Calculated properties

rev-vdW-DF2 predicts that the surface reaction CH₃Br_ads → CH₃_ads + Br_ads on single-crystal W(110) has a r(C···Br) of the scissile bond in the transition structure of 2.53 Å, a ν_imag of the transition state (magnitude, slab frozen) of 170 cm^-1, a net Bader charge of the adsorbate at the transition state of -0.40 e and a ZPVE correction to the forward barrier height of -0.08 eV.